First-principles data

1. Ga1 Ge2 O16 Sb1 Ti4 in Pmma: r2SCAN+rVV10 magnetic moment 0.00 μ_B/atom
2. Al14 Ge2 Na3 in I4/mmm: r2SCAN+rVV10 magnetic moment 0.00 μ_B/atom
3. HfHgB in P-3m1: DFT-r2SCAN magnetic moment 0.00 μ_B/atom
4. As1 Ge1 Hf2 in P6_3/mmc: DFT-r2SCAN magnetic moment 0.00 μ_B/atom